With PBEsol+DMFT, we obtain for tetragonal Fe5Hf4Sc in P4/mmm a computed bandgap of 0.00 eV. Calculations on hexagonal Fe3Pt2 in P6_3/mmc with vdW-DF-C09 yield a density of states within about 0.2 eV of the Fermi energy of 0.973 states/eV per atom, a DOS spin polarization near EF of -82.88 % and a largest local spin magnetic moment μ_spin of 3.171 Bohr magnetons. With PBEsol, we obtain for tetragonal Ag2CuSn2 in I4mm (remark: without LO-TO splitting) a top zone-centre optical mode of 164 cm⁻¹. With PBEsol, we obtain for a two-dimensional crystal of Br2CoCrS2 (+1% uniaxial strain along a shortest lattice vector) a transverse in-plane strain ε_trans of -0.086 %. Calculations on rhombohedral Pt2S6Ti in R-3 with HSE06+D3 yield an a of 5.972 Å, a lattice parameter c of 17.07 Å, a density of 5.956 g/cc, an average nearest-neighbor distance of 2.382 Å, a shortest S–neighbor distance in the first coordination shell of 2.377 Å and a longest S bond length in the first coordination shell of 2.424 Å. With HSE06, we obtain for orthorhombic AuS2Tl in Cmcm (on the lattice of KAuS2) a computed bandgap of 1.49 eV. Calculations on tetragonal N4UW in P4/mmm with SG4 yield a cell volume per atom of 10.7 Å^3/atom. Calculations on In3Ga5As7Sb in Pm with r2SCAN yield a density of 5.413 g/cc, an average nearest-neighbor distance of 2.512 Å, an a of 7.223 Å, a lattice constant b of 4.161 Å, a lattice parameter c of 13.88 Å and a conventional-cell β of 99.95 °.